Simulation summary

crystal	space group	system	theory	remark	result
rutile TiO2	P42/mnm	Cu on Ti's site, charge +2, spin 5/2, about C1 symmetry, nucleus: O with 3 Ti at 1.91 to 2.00 Å, 3.51 Å from the atom with the most spin, mean of 2 alike	PBEsol on HSE06 geometries	a lower, rearranged state exists; not a gapped ground state in this method	isotropic ¹⁷O hyperfine coupling a -1.19 MHz; axial ¹⁷O hyperfine coupling b (A∥ = a + 2b) -1.26 MHz; quadrupole coupling eQVzz/h of ¹⁷O 1.16 MHz; net spin on the atom (in its Voronoi cell) 0.047 electrons
amorphous oxide of In and Ga in the atomic ratio 1:1	-	Ga atom (bonded to 4 O at 1.83 to 1.88 Å) (the higher in coupling of 2 such), quenched structure 4, no defects	r²SCAN	such values missed their lab check; a learned potential made the glass	quadrupole coupling C_Q of ⁷¹Ga 17.9 MHz; field-gradient asymmetry η 0.15
adsorbate-free Mo(110)	-	C atom (bonded to H and 2 C, and to 3 Mo of the surface; one of 2 alike) of intact adsorbed (benzene)(1,3-cyclohexadiene)ruthenium, coverage 0.89 × 10¹⁴ cm⁻²	PBEsol ΔSCF on r2SCAN+rVV10 geometries	its lab check passed, but had no case like this; partly dissociated, with a bond stretched by over 18%	core-level C 1s binding energy (from the Fermi level, calibrated to one measured line) 284.59 eV
the gas-phase dissociation GeO⁺ → Ge⁺ + O	-	-	ωB97M-V//ωB97X-D3(BJ)	not checked against measurements; unsure, as CCSD(T) disagrees	dissociation energy at 0 K 3.58 eV
amorphous indium gallium zinc oxide with an atomic ratio of In:Ga:Zn = 2:1:2	-	In atom (bonded to 6 O at 2.12 to 2.35 Å), quenched structure 2, no defects	LAK on r2SCAN geometries	such values missed their lab check, which had only other elements; a learned potential made the glass	quadrupole coupling C_Q of ¹¹⁵In 165 MHz
low-density amorphous structure of InGaZnO4 at 5.53 grams per cubic centimetre	-	Zn atom (with a share of the trapped electrons; neighbours O at 1.90 and 1.94 Å; nearest metal In at 2.61 Å; 2.83 Å from the defect) at an O vacancy holding one H (charge -1; as H on metal; the missing O was bonded to 1 Ga and 2 Zn; nearest metals Ga at 1.6 Å, Zn at 2.4 Å, Zn at 2.8 Å, Zn at 3.3 Å and Ga at 3.3 Å)	LAK on r2SCAN geometries	such values missed their lab check; a learned potential made the glass; metals trap two of the electrons, and in HSE06 such forms are almost never as stable as charge +1	quadrupole coupling C_Q of ⁶⁷Zn 45.7 MHz; field-gradient asymmetry η 0.37
vanadium trialuminide	I4/mmm	native Al interstitial, Al-Al dumbbell on the Al site, approximately along ⟨001⟩, D0_22 structure	r²SCAN	-	relaxation volume (108-site supercell) 24.8 Å³
a-SiO2 with OH coverage of 4.1 nm⁻²	-	Hf atom (in C8H20HfN2; bonded to 2 N, and to 2 O of the surface) of the adsorbed product of the step O-H* + O-Hf(NEt2)3* → (O)2Hf(NEt2)2* + HNEt2 (earlier: Hf(NEt2)4 binds at O-H and loses NEt2 as HNEt2), coverage 0.69 × 10¹⁴ cm⁻²	r2SCAN ΔSCF on r2SCAN+rVV10 geometries	not checked against measurements; one small patch, and a learned potential made the glass; the surface is metastable, as it has a lower form; the product may have lower forms; less sure for a transition metal in a compound	core-level Hf 4f7/2 binding-energy shift (relative to Hf bonded to 4 N in gaseous Hf(NEt2)4) 0.97 eV; initial-state part of the Hf 4f7/2 shift (relative to Hf bonded to 4 N in gaseous Hf(NEt2)4) 1.14 eV; final-state (screening) part of the Hf 4f7/2 shift (relative to Hf bonded to 4 N in gaseous Hf(NEt2)4) -0.17 eV